DFT (r2SCAN) gives MgZnAl14 [Amm2] a number of 3d electrons per zinc atom in filled states of 9.9, an occupied Zn 3d band center relative to the Fermi level of -7.85 eV, a number of 3p electrons per aluminum atom in filled states of 2.1 and an occupied Al 3p band center relative to the Fermi level of -4.43 eV.
DFT (r2SCAN) predicts that CaNbSi2O7 [C2] has a number of 4d electrons per niobium atom in filled states of 2.8, a Nb 4d-band center vs. VBM (occupied states) of -5.16 eV, a number of 3p electrons per silicon atom in filled states of 0.9, a Si 3p-band center vs. VBM (occupied states) of -7.54 eV, a number of 2p electrons per oxygen atom in filled states of 5.1 and an O 2p-band center vs. VBM (occupied states) of -5.90 eV.